| formula | space group | system | functional | remark | bulk modulus [GPa] | expt. |
|---|---|---|---|---|---|---|
| tetragonal Li3TaSe4 | #121 | - | LDA | - | 29 | - |
| trigonal Ta3V2CN4 | #156 | - | r²SCAN | - | 334 | - |
| RbZnInCl6 | P312 | on the lattice of CsZnInCl6 | PBEsol | - | 13 | - |
| hexagonal Xe | #194 | at 1.5 GPa | BEEF-vdW | - | 9 | Xe (solid, Fm-3m) at ambient pressure: bulk modulus 3.63 GPa (4 K, piston-cylinder compression) |
| rhombohedral ScInSe3 | #160 | at the lattice parameters of YInSe3 | PET-OMAD-S+D3(BJ) (machine-learned potential) | - | 22 | - |
| tetragonal HfSiTe | #129 | - | PET-MAD-S 1.6 (machine-learned potential) | - | 40 | - |
| monoclinic Ag3Zn8 | #12 | - | r²SCAN | - | 100 | - |
| Co2Pt2PdMn2Ni | C2/m | - | PET-OMat-S (machine-learned potential) | - | 128 | - |
| tetragonal Fe5Ga2Si | #139 | - | SevenNet-0 (machine-learned potential) | - | 164 | - |
| cubic Nb2WMo | #225 | - | SevenNet-l3i5 (machine-learned potential) | - | 228 | - |
| cubic SrCu4Sn | #216 | - | PBEsol | - | 92 | - |
| tetragonal Cr5Cu | #123 | - | SevenNet-l3i5 (machine-learned potential) | - | 194 | - |
| TaAu2Pd | Pmmn | - | PET-OMat-S (machine-learned potential) | - | 188 | - |
| monoclinic Ni2Se3 | #11 | - | MACE-MPA-0 (machine-learned potential) | - | 61 | - |
| tetragonal Zn2AlPN4 | #82 | - | MACE-MPA-0 (machine-learned potential) | - | 158 | - |
| orthorhombic Cr2AuN | #59 | - | PET-OMat-S (machine-learned potential) | not the ground state | 124 | - |
| rhombohedral Ba4Zn2Al | #166 | - | MACE-MPA-0 (machine-learned potential) | - | 19 | - |
| orthorhombic ScLiAlSn | #47 | - | SevenNet-l3i5 (machine-learned potential) | doubtful: it relaxed to a cell whose proportions differ from the given one's by over 8% | 58 | - |
| rhombohedral MgLa2SiS6 | #148 | - | PBEsol | - | 71 | - |
| tetragonal Lu3Co2Zn | #123 | - | PBEsol | - | 95 | - |
| Co5Ir2 | C2/m | - | PET-OMat-S (machine-learned potential) | - | 85 | - |
| trigonal Al3Ga3P2As4 | #156 | - | PET-MAD-S 1.6 (machine-learned potential) | - | 71 | - |
| rhombohedral HgS | #160 | at the lattice parameters of CdS | PET-OMat-S (machine-learned potential) | - | 58 | unstrained HgS (cinnabar): bulk modulus 19.4 GPa (isothermal, powder XRD) |
| SrN6 | Fddd | - | PET-OMat-S (machine-learned potential) | - | 36 | bulk modulus 26 GPa |